First-principles data

## ordered In0.25Ga0.75Te0.5Se0.5 [R3m, #160], -0.5% biaxial strain in the (0001) plane
PBEsol+D3(BJ) results
theoretical band gap: 0.16 eV

## Ga2Te3 [Cm, #8]
r²SCAN results
volume: 32.3 Å³/atom